First-principles data

r²SCAN+U predicts that Ra2MnPuO6 (space group Fm-3m) has a Mn 3d electron count per atom (filled states) of 4.8, a DOS-weighted average of E − E_VBM over occupied Mn 3d states of -4.29 eV, a Pu 6d electron count per atom (filled states) of 1.7, a DOS-weighted average of E − E_VBM over occupied Pu 6d states of -3.82 eV, a Pu 5f electron count per atom (filled states) of 4.8 and a DOS-weighted average of E − E_VBM over occupied Pu 5f states of -1.73 eV.

r²SCAN predicts that ordered SrIn0.5Ga1.5 (space group Fmmm) has a Ga 4p electron count per atom (filled states) of 2.6 and a centroid of the occupied Ga 4p PDOS (EF = 0) of -2.11 eV.

r²SCAN+rVV10 predicts that TlAuCl2F2 (space group C2/c) has a Cl 3p electron count per atom (filled states) of 5.3, a DOS-weighted average of E − E_VBM over occupied Cl 3p states of -2.03 eV, a F 2p electron count per atom (filled states) of 5.5 and a DOS-weighted average of E − E_VBM over occupied F 2p states of -3.69 eV.

r²SCAN gives CoIr (space group P2/m) a Co 3d electron count per atom (filled states) of 7.6, a centroid of the occupied Co 3d PDOS (EF = 0) of -2.89 eV, an Ir 5d electron count per atom (filled states) of 8.0 and a centroid of the occupied Ir 5d PDOS (EF = 0) of -3.65 eV.